Simulation summary

Calculations on Ba<sub>3</sub>Ge<sub>2</sub>Si<sub>2</sub>Te (P2<sub>1</sub>/m) with r2SCAN+rVV10 yield a G of 14 GPa and an E-modulus of 37 GPa.

With r²SCAN, we obtain for CsTa13Nb8Si14N42 (P-6, No. 174) a G of 48 GPa and an E-modulus of 122 GPa.

Calculations on Sc<sub>4</sub>Zr<sub>2</sub>Cu<sub>8</sub>Be<sub>12</sub>Zn<sub>3</sub> (I4/mmm) with r²SCAN yield a G of 88 GPa and an E-modulus of 213 GPa.

Calculations on Ba<sub>2</sub>Mg<sub>2</sub>Sb<sub>2</sub>Te (R-3m) with r2SCAN+rVV10 yield a G of 25 GPa and an E-modulus of 61 GPa.

With r²SCAN, we obtain for Sc<sub>9</sub>Al<sub>4</sub>N<sub>6</sub> (Cmcm) a G of 82 GPa and an E-modulus of 205 GPa.

With r²SCAN, we obtain for Sr<sub>2</sub>CuSF<sub>3</sub> (P4/nmm) a G of 35 GPa and an E-modulus of 92 GPa.

With r2SCAN+rVV10, we obtain for ZnTeO<sub>3</sub> (Pnma) a G of 51 GPa and an E-modulus of 130 GPa.

With r2SCAN+rVV10, we obtain for YBi2Cu2O4 (I4/mmm) a G of 25 GPa and an E-modulus of 67 GPa.

With r²SCAN, we obtain for VW4Bi (P4/nmm) a G of 51 GPa and an E-modulus of 132 GPa.

Calculations on SrIrAl (P4/nmm) with r2SCAN+rVV10 yield a G of 35 GPa and an E-modulus of 84 GPa.

Calculations on B2 RhAl (Pm-3m) with r²SCAN yield a G of 117 GPa and an E-modulus of 297 GPa.

With r²SCAN, we obtain for LaGdUO<sub>6</sub> (P-3m1) a G of 69 GPa and an E-modulus of 182 GPa.

Calculations on RaLaY<sub>4</sub>O<sub>8</sub> (Pmn2<sub>1</sub>) with r²SCAN yield a G of 64 GPa and an E-modulus of 165 GPa.

With r²SCAN, we obtain for B33 HfPt a G of 63 GPa and an E-modulus of 169 GPa.

With PBEsol, we obtain for Hf<sub>3</sub>Ti<sub>3</sub>C<sub>2</sub>N<sub>3</sub> (Cm) a G of 152 GPa and an E-modulus of 373 GPa.

With r2SCAN+rVV10, we obtain for Ag<sub>2</sub>GeTe<sub>3</sub> (Cc) a G of 14 GPa and an E-modulus of 36 GPa.